Calculated properties

Within r²SCAN ΔSCF on r²SCAN+rVV10 geometries, a surface Hf atom (bonded to 6 O, and to O and C of the adsorbate; 1.6 Å below the adsorbate-free surface's top heavy atom) beside intact adsorbed CO2 on OH-terminated m-HfO<sub>2</sub>(-111) (terminal OH: 2.3 nm⁻², bridging OH: 2.3 nm⁻²) (adsorption density 0.76 nm⁻²) (remark: its lab check passed, but had no case like this; at best metastable, as a reacted form is lower; less sure for a transition metal in a compound) is found to have a Hf 4f7/2 binding energy shift relative to the substrate peak of 0.34 eV, an initial-state contribution to the Hf 4f7/2 core-level shift relative to the substrate peak of 0.19 eV and a final-state contribution to the Hf 4f7/2 core-level shift relative to the substrate peak of 0.15 eV.